CdHgS2 [R3m], +1.2% biaxial strain in the (0001) plane | PET-OMAD-S (machine-learned potential) | strain energy per atom 2.045 meV atom⁻¹ | ⟨σ∥⟩ (tension positive) 1.114 GPa
Se [P3121], +1.5% uniaxial strain along [0001], other dimensions held | MACE-MPA-0+D3(BJ) (machine-learned potential) (remark: doubtful: it relaxed to a cell whose proportions differ from the given one's by over 8%) | strain energy per atom 0.984 meV atom⁻¹ | uniaxial stress (tension positive) 0.729 GPa